Computed values

At the DFT-PBE level, BC8N (R3m) shows a density of 3.48 g/cc, an energy relative to competing phases of 212 meV/atom and an energy of cohesion of 7.48 eV per atom.
According to DFT-PBE, RbNiIO6 (P312) has a heat of formation of -0.73 eV per atom.
At the DFT-PBE level, Mn2Br3Cl (P-3m1) shows a calculated minimum vertical gap between the valence and conduction bands of 1.91 eV.
At the DFT-HSE06 level, Pd3TeSe5 (P21) shows a calculated minimum vertical gap between the valence and conduction bands of 1.15 eV.